DFT results

According to LDA, Mo3S2Se4 [P3m1, #156] has a computed band gap of 0.5 eV. According to M06-HF, BiTaLi6O8 [Fmm2, #42] (-2% strain applied along the [010] axis) has a computed band gap of 10.1 eV. At the HSE06+D3 level, helium (He) [Fm-3m, #225] (at 4.5 GPa) shows a computed band gap of 20.9 eV. At the HSE06 level, In8AsP3Sb4 [C2, #5] shows a computed band gap of 0.6 eV. According to PBEsol0, SnSiO4 [P312, #149] ((0001)-plane biaxial strain: +3%, cell clamped out of plane) has a computed band gap of 4.5 eV. According to r²SCAN+rVV10, CoNi3GeSi3 [Pm] (on the lattice of CoPt3GeSi3) has a computed band gap of 0.0 eV. At the r2SCAN level, Al4GaSc3N8 [Cm, #8] ((010)-plane biaxial strain: +2%, cell clamped out of plane) shows a computed band gap of 3.4 eV. At the LDA level, CHP5O3 [Cc] shows a computed band gap of 0.6 eV. According to PBEsol, In2CuCe [Cmcm, #63] (lattice fixed to that of CePdIn2) has a computed band gap of 0.0 eV. At the PBEsol level, CoCaSr2S6 [P21/c, #14] (lattice fixed to that of Sr2CaIrS6) shows a computed band gap of 0.0 eV. According to HSE06+D3, C10H6Se2 [P-1, #2] (at 1 GPa) has a computed band gap of 2.9 eV. According to r2SCAN, CrAl3 [I4/mmm] (-1% uniaxial strain along [001]) (remark: not the ground state) has a computed band gap of 0.0 eV. At the HSE06 level, CoTi3Hf3SeS [P-6, #174] ((0001)-plane biaxial strain: +1.6%) shows a computed band gap of 0.0 eV. According to mBJ, pyrochlore calcium pyrotantalate ((001)-plane biaxial strain: +2%) has a computed band gap of 3.1 eV. At the RS-DDH level, RhCaRbF6 [F-43m, #216] shows a computed band gap of 6.9 eV. According to LDA, MoCu2Se4 [I-42m, #121] ([100]–[001] shear strain: +1.2%) has a computed band gap of 0.7 eV. According to PBEsol, Zr4GeCdC2 [P-6m2, #187] has a computed band gap of 0.0 eV. According to LDA, Hf3Br2Cl4 [P3m1, #156] ((0001)-plane biaxial strain: -2.25%) has a computed band gap of 0.3 eV. At the HSE12s level, CuSiS2Se [C2/m] shows a computed band gap of 0.0 eV. According to PBEsol, Cr2VW2N5 [R3m, #160] (remark: doubtful) has a computed band gap of 0.0 eV. According to HSE06, B4BiAsSb2 [Amm2] has a computed band gap of 1.1 eV. At the PBEsol level, Bi3Cd2MnS6 [C2/m, #12] (lattice fixed to that of MnCo2Bi3S6) shows a computed band gap of 0.0 eV. At the rSCAN level, Bi2Ba4S [I4/mmm, #139] shows a computed band gap of 0.8 eV. At the DD-PBE0 level, TiHfGe2O8 [I-4, #82] ((001)-plane biaxial strain: +1.6%) shows a computed band gap of 4.0 eV.